Computed values

Compound & Symmetry & System & Method & Result \\
\hline
trigonal RhGe4 & P3_121 & r2SCAN structure & hybrid DFT (HSE06) & (ρ₀λ)_a, constant mean free path 56.3 ×10⁻¹⁶ Ω m²; resistivity–mean free path product for transport along c, constant-λ approximation 22.0 ×10⁻¹⁶ Ω m²; ρ×λ figure of merit (constant mean free path, from the isotropic average of the conductivity tensor) 37.1 ×10⁻¹⁶ Ω m² \\
first transition state in the aqueous cleavage of the Si-Si bond of SiH2(OH)-SiH(SiH3)2 (a cluster model of silicon) by HF & - & 3 further explicit waters, etchant at 1 mol/L, associative path; at this point: Si-F forms and H transfer & B3LYP-D4/C-PCM & Si–Si(leaving group) distance 2.344 Å; imaginary frequency (absolute value) 140 1/cm; Si···F distance for the bond being formed 2.140 Å; angle θ between the incipient bond and the bond to the leaving group (LG) 81 deg \\